DFT results

compound & space group & theory & remark & result \\
\hline
BaP4Te2 & Pnma & r2SCAN+SOC & The undoped crystal's own electrons and holes change the coefficient by 10 μV/K or more up to 10¹⁸ per cm³ at 900 K, and the second set's often at heavier doping and lower temperature too. Those values hang on the gap, and on giving electrons and holes the same relaxation time. r2SCAN usually makes a gap too narrow. HSE06 gives these bands a gap of 1.64 eV & undoped conductivity over relaxation time (600 K) 3.1e-05 ×10¹⁸ per Ω m s \\
Cu$_2$HgGeSe$_2$S$_2$ & Fmm2, #42 & HSE06+SOC & - & undoped conductivity over relaxation time (a, 600 K) 0.0016 ×10¹⁸ per Ω m s; undoped conductivity over relaxation time (a, 900 K) 0.043 ×10¹⁸ per Ω m s; undoped conductivity over relaxation time (b, 600 K) 0.0016 ×10¹⁸ per Ω m s; undoped conductivity over relaxation time (b, 900 K) 0.042 ×10¹⁸ per Ω m s; undoped conductivity over relaxation time (c, 600 K) 0.0016 ×10¹⁸ per Ω m s; undoped conductivity over relaxation time (c, 900 K) 0.042 ×10¹⁸ per Ω m s \\
Sn$_2$Sb$_2$Te$_5$ & P-3m1, #164 & r2SCAN+SOC & The undoped crystal's own electrons and holes change the coefficient by 10 μV/K or more up to 10¹⁹ per cm³ at 300 K, up to 10²⁰ at 600 K and up to 10²⁰ at 900 K, and the second set's often at heavier doping and lower temperature too. Those values hang on the overlap, and on giving electrons and holes the same relaxation time. r2SCAN can close a real gap & undoped conductivity over relaxation time (c, 300 K) 3.3 ×10¹⁸ per Ω m s; undoped conductivity over relaxation time (c, 600 K) 7.0 ×10¹⁸ per Ω m s; undoped conductivity over relaxation time (c, 900 K) 12 ×10¹⁸ per Ω m s \\
W$_7$MoSe$_{16}$ & P-6m2, #187 & HSE06+SOC & - & undoped conductivity over relaxation time (600 K) 1.2e-05 ×10¹⁸ per Ω m s \\
SnBS$_3$ & P2$_1$/c, #14 & r2SCAN+SOC & - & undoped conductivity over relaxation time (best conducting, 900 K) 0.00017 ×10¹⁸ per Ω m s; undoped conductivity over relaxation time (second, 900 K) 8.4e-05 ×10¹⁸ per Ω m s; undoped conductivity over relaxation time (third, 900 K) 2.4e-05 ×10¹⁸ per Ω m s \\
orthorhombic distrontium silicide & Pnma, #62 & r2SCAN+SOC & The undoped crystal's own electrons and holes change the coefficient by 10 μV/K or more up to 10¹⁸ per cm³ at 600 K and up to 10¹⁹ at 900 K, and the second set's often at heavier doping and lower temperature too. Those values, of which some even have their sign reversed, hang on the gap, and on giving electrons and holes the same relaxation time. r2SCAN usually makes a gap too narrow & undoped conductivity over relaxation time (c, 300 K) 4.4e-06 ×10¹⁸ per Ω m s \\
Sr5As4 & Cmce & r2SCAN+SOC & The undoped crystal's own electrons and holes change the coefficient by 10 μV/K or more up to 10¹⁸ per cm³ at 600 K and up to 10¹⁹ at 900 K, and the second set's often at heavier doping and lower temperature too. Those values hang on the gap, and on giving electrons and holes the same relaxation time. r2SCAN usually makes a gap too narrow. HSE06 gives these bands a gap of 1.03 eV & undoped conductivity over relaxation time (300 K) 1e-05 ×10¹⁸ per Ω m s \\
ZrOTe & P4/nmm, #129 & r2SCAN+SOC & The undoped crystal's own electrons and holes change the coefficient by 10 μV/K or more up to 10¹⁸ per cm³ at 600 K and up to 10¹⁹ at 900 K, and the second set's often at heavier doping and lower temperature too. Those values hang on the gap, and on giving electrons and holes the same relaxation time. r2SCAN usually makes a gap too narrow. HSE06 gives these bands a gap of 1.04 eV & undoped conductivity over relaxation time (a, 300 K) 2.3e-05 ×10¹⁸ per Ω m s; undoped conductivity over relaxation time (c, 300 K) 6.8e-06 ×10¹⁸ per Ω m s \\